Computed values

Q: What does DFT (PBEsol) give for BaSrHf2O6 [P4/mmm] (+0.8% isotropic strain within the (110) plane) (remark: doubtful)?
A: The directionally averaged hole effective mass (harmonic mean) is 1.367 m₀.

Task: estimate the DFT (PBEsol) result for a freestanding sheet of Bi5SbTe9 (under an in-plane biaxial strain of -0.5%) (remark: doubtful).
Answer: directionally averaged hole effective mass (harmonic mean) 1.144 m₀

Q: What does rev-vdW-DF2 give for Ba2ZrTiO6 [P4/mmm] (under 6 GPa pressure) (remark: doubtful)?
A: The directionally averaged hole effective mass (harmonic mean) is 1.159 m₀.

Task: estimate the GLLB-SC result for Cd5MgS6 [Cm].
Answer: directionally averaged hole effective mass (harmonic mean) 0.460 m₀

Q: What does DFT (LDA) give for olivine-type Mg2SnS4 (uniaxial [010] strain of +2.4%)?
A: The directionally averaged hole effective mass (harmonic mean) is 0.883 m₀.

Q: What does optB88-vdW give for W2Mo2S3Se5 [Cm] (+2% isotropic strain within the (100) plane)?
A: The directionally averaged hole effective mass (harmonic mean) is 0.756 m₀.

Q: What does DFT (PBE) give for AuAsSn2O6 [Pmm2] (remark: doubtful: the gap is so narrow that the bands may be inverted)?
A: The directionally averaged hole effective mass (harmonic mean) is 1.883 m₀.

Q: What does DFT (LDA) give for Mg2Hg3Te5 [Imm2] (under +0.75% shear between [100] and [010])?
A: The directionally averaged hole effective mass (harmonic mean) is 0.086 m₀.

Q: What does DFT (PBEsol) give for Hf3SnO8 [Pmm2] (remark: doubtful)?
A: The directionally averaged hole effective mass (harmonic mean) is 1.469 m₀.

Q: What does DFT (LDA) give for matlockite (PbFCl) [P4/nmm] (+3% biaxial strain in the (001) plane, other dimensions held)?
A: The directionally averaged hole effective mass (harmonic mean) is 1.460 m₀.

Task: estimate the RPBE result for SrCaTiO4 [I4mm].
Answer: directionally averaged hole effective mass (harmonic mean) 1.512 m₀

Task: estimate the DFT (LDA) result for Pb2SnTiO6 [I4mm].
Answer: directionally averaged hole effective mass (harmonic mean) 0.570 m₀

Q: What does DFT (r2SCAN) give for HfTiO4 [P-4m2] (under 9 GPa pressure) (remark: doubtful)?
A: The directionally averaged hole effective mass (harmonic mean) is 1.160 m₀.

Task: estimate the MS2 result for ScInO3 [R32].
Answer: directionally averaged hole effective mass (harmonic mean) 1.386 m₀

Q: What does DFT (PBE) give for Sr3Ti2HfO9 [P4/mmm] (+2.25% isotropic strain within the (001) plane) (remark: doubtful)?
A: The directionally averaged hole effective mass (harmonic mean) is 1.305 m₀ and the E(ε) − E(0) is 13.29 meV/atom.

Task: estimate the WC result for paraelectric LiNbO3.
Answer: directionally averaged hole effective mass (harmonic mean) 1.841 m₀

Task: estimate the DFT (PBEsol) result for Ga7AlP3As5 [Pm] (-2% isotropic strain within the (001) plane).
Answer: directionally averaged hole effective mass (harmonic mean) 0.162 m₀, E(ε) − E(0) 10.10 meV/atom and average of the two in-plane principal stresses (tension taken as positive) -3.717 GPa

Task: estimate the DFT (PBEsol) result for InAlPAs [Pm] (+3% [010] uniaxial strain, lateral dimensions fixed).
Answer: directionally averaged hole effective mass (harmonic mean) 0.182 m₀, E(ε) − E(0) 7.644 meV/atom and tension-positive uniaxial stress 3.480 GPa

Q: What does DFT (r2SCAN) give for HfSnSi2O8 [I-4m2]?
A: The directionally averaged hole effective mass (harmonic mean) is 2.264 m₀, the shear modulus (VRH average) is 106.1 GPa, the E_Hill is 275.4 GPa, the second-order elastic constant C11 is 420.7 GPa and the second-order elastic constant C12 is 64.80 GPa.

Q: What does revPBE give for cubic BaSnO3 (uniaxial [001] strain of -1.5%) (remark: doubtful)?
A: The directionally averaged hole effective mass (harmonic mean) is 1.044 m₀.

Q: What does DFT (PBEsol) give for KLiTaNbO6 [R3] (remark: doubtful)?
A: The directionally averaged hole effective mass (harmonic mean) is 1.993 m₀.

Task: estimate the DFT (LDA) result for Cd3S2Se [Cm].
Answer: directionally averaged hole effective mass (harmonic mean) 0.218 m₀

Task: estimate the DFT (r2SCAN) result for Ga2AlAs2Sb [P3m1] (remark: doubtful: the gap is so narrow that the bands may be inverted).
Answer: directionally averaged hole effective mass (harmonic mean) 0.119 m₀

Task: estimate the DFT (PBEsol) result for In2Al2P3As [Pm].
Answer: directionally averaged hole effective mass (harmonic mean) 0.207 m₀

Task: estimate the DFT (PBEsol) result for TiSi4C5 [R3m].
Answer: directionally averaged hole effective mass (harmonic mean) 0.797 m₀

Task: estimate the r²SCAN+D3(BJ)-ATM result for HfSi3O8 [C222] (remark: doubtful).
Answer: directionally averaged hole effective mass (harmonic mean) 2.354 m₀

Q: What does r²SCAN+rVV10 give for Ga4TeSeS2 [P3m1]?
A: The directionally averaged hole effective mass (harmonic mean) is 0.274 m₀.

Task: estimate the DFT (PBEsol) result for Bi2ZrWO8 [C2] (-1.2% biaxial strain in the (010) plane).
Answer: directionally averaged hole effective mass (harmonic mean) 0.651 m₀, E(ε) − E(0) 3.635 meV/atom and average of the two in-plane principal stresses (tension taken as positive) -3.434 GPa

Q: What does mBJ give for perovskite MgGeO3 [Pnma] (uniaxial [001] strain of +3%)?
A: The directionally averaged hole effective mass (harmonic mean) is 1.998 m₀.

Q: What does DFT (PBEsol) give for ScBi2FeO6 [R3]?
A: The directionally averaged hole effective mass (harmonic mean) is 3.009 m₀ and the largest atomic spin magnetic moment is 3.938 μ_B.

Q: What does DFT (PBE) give for Cs2TiGe3O9 [P6_3/m] (+0.75% isotropic strain within the (0001) plane)?
A: The directionally averaged hole effective mass (harmonic mean) is 3.461 m₀, the E(ε) − E(0) is 0.425 meV/atom and the average of the two in-plane principal stresses (tension taken as positive) is 0.797 GPa.

Q: What does DFT (PBE) give for RbAlO2 [Fd-3m] (remark: doubtful)?
A: The directionally averaged hole effective mass (harmonic mean) is 1.797 m₀.